Task: estimate the r²SCAN result for Ga interstitial in a-Al3O3N (charge state q = +3, electron chemical potential at midgap, average over the cells' most stable sites) (remark: not checked against measurements; a learned potential made the glass).
Answer: solution energy relative to bulk Ga 2.27 eV and solution energy relative to a free gallium atom -0.57 eV

Q: What does DD-PBE0 on r2SCAN geometries give for an interstitial Au atom in amorphous hydrogenated silicon nitride, a-SiN:H, containing 20 at.% H (charge state q = +3, electron chemical potential at midgap, average over the cells' most stable sites) (remark: not checked against measurements; the glass is a bond-switching model; the guest binds to a flaw of the glass in some cells)?
A: The solution energy relative to a free gold atom is 2.43 eV.

Q: What does r²SCAN give for Re on the vanadium site (Re_{V}) in trigonal V2N [P-31m] (chemical potentials bounded by the elemental phases or spontaneous vacancy formation, competing compounds not considered) (remark: not checked against measurements)?
A: The solution energy of Re under V-rich conditions, relative to bulk Re is 1.82 eV and the solution energy of Re under N-rich conditions, relative to bulk Re is 0.18 eV.

Q: What does r²SCAN give for Ni on the Au site (NiAu) in cubic Al2Au [Fm-3m] (remark: not checked against measurements)?
A: The heat of solution of nickel (references: bulk Ni and bulk Au) is 0.04 eV.

Task: estimate the r2SCAN+rVV10 on r2SCAN geometries result for Ru interstitial in a-MgAl2O4 (in the 0 charge state, mean over the most stable site of each cell) (remark: not checked against measurements; a learned potential made the glass).
Answer: solution energy relative to bulk Ru 4.31 eV and solution energy relative to a free ruthenium atom -2.36 eV

Q: What does rev-vdW-DF2 on r2SCAN+rVV10 geometries give for one Ar atom in amorphous Y2Si2O7 (at one cell's lowest site, centred 2.52 Å from the nearest atom of the undisturbed glass, closest contact Ar to O 2.70 Å) (remark: not checked against measurements; a learned potential made the glass)?
A: The dissolution energy (referenced to the free gas, negative if favorable) is 0.57 eV.

Q: What does r2SCAN on r2SCAN+rVV10 geometries give for one Ne atom in vitreous La2Si2O7 (guest in the most stable position of one cell, its centre 2.55 Å from the nearest atom of the empty glass, nearest guest–host pair Ne–O at 2.59 Å) (remark: not checked against measurements; a learned potential made the glass)?
A: The dissolution energy (referenced to the free gas, negative if favorable) is 0.15 eV.

Task: estimate the RPBE on r2SCAN geometries result for Li interstitial in a-W36Si14N50 (relaxed from the largest voids, site-averaged) (remark: not checked against measurements; a learned potential made the glass; an estimate, as the glass settled further at some sites).
Answer: solution energy relative to bulk Li -1.45 eV